First-principles data

ordered Mg₀.₅Hg₀.₅I (space group R-3m, No. 166)
functional: r²SCAN+rVV10 shifted to the HSE06 gap
RI (long-wavelength limit): 2.03
high-frequency dielectric constant: 4.14
refractive index at a wavelength of 589 nm: 2.13
static electronic birefringence: 0.033
birefringence value (Δn) at λ = 589 nm: 0.061
Abbe number Vd: 14

FrTlNiF6 (space group Imma)
functional: r²SCAN+U
abs(m_spin) on Ni (SOC): 1.73 Bohr magnetons